DFT results

[GGA-PBEsol] Al diffusion along the coincidence interface of Cu(111) with Al-terminated wurtzite AlN(0001), 13:9 heterointerface supercell, azimuthal angle 13.9°, misfit strain of -2.2% and -2.2% accommodated in AlN (remark: the same calculation in r2SCAN missed its lab check; an idealized interface): energy of the substitutional Al above the most stable state of Al there = 0.00 eV, energy of the pair of substitutional Al and a vacancy on Cu sites above the most stable state of Al there = 1.15 eV
[GGA-PBEsol] Al diffusion along the Σ13 (510)[001] symmetric tilt grain boundary in fcc Cu (remark: the same calculation in r2SCAN missed its lab check): energy of the substitutional Al above the most stable state of Al there = 0.00 eV, energy of the pair of substitutional Al and a vacancy on Cu sites above the most stable state of Al there = 0.33 eV, energy of the Al interstitial or interstitialcy above the most stable state of Al there = 0.24 eV
[r²SCAN] Al diffusion along the Mo Σ13(431)[-111] symmetric tilt GB (bcc) (remark: this method missed its lab check): energy of the substitutional Al above the most stable state of Al there = 0.00 eV, energy of the pair of substitutional Al and a vacancy on Mo sites above the most stable state of Al there = 1.66 eV, energy of the Al interstitial or interstitialcy above the most stable state of Al there = 1.63 eV
[r²SCAN] Al diffusion along the coincidence interface of Rh(111) with Si-terminated 3C-SiC(111), 4:3 heterointerface supercell, azimuthal angle 30°, misfit strain of 0.7% and 0.7% accommodated in SiC (remark: this method missed its lab check; an idealized interface): energy of the substitutional Al above the most stable state of Al there = 0.00 eV, energy of the pair of substitutional Al and a vacancy on Rh sites above the most stable state of Al there = 1.33 eV
[RPBE] Al diffusion along the symmetric tilt grain boundary of hcp Ru with boundary plane (10-11) and tilt axis [1-210] (remark: the same calculation in r2SCAN missed its lab check): energy of the substitutional Al above the most stable state of Al there = 0.00 eV, energy of the pair of substitutional Al and a vacancy on Ru sites above the most stable state of Al there = 1.84 eV